Simulation summary

At the SevenNet-0 (machine-learned potential) level, the Pt-Cu-Al compound PtCuAl2 (No. 8) shows a bulk modulus B of 136 GPa.

At the HSE06 hybrid DFT level, Zn2TiSnO6 (zinc titanium tin oxide) (No. 146) shows a computed Eg of 4.3 eV.